Simulation summary

Crystal; Space group; Theory; Density of states within about 0.4 eV of the Fermi level [states/eV per atom]; Spin polarisation near the Fermi level [%]; Largest spin moment on one atom [μB]
Sb4MnSe8; R-3m; PBEsol; 0.395; 11.60; 3.685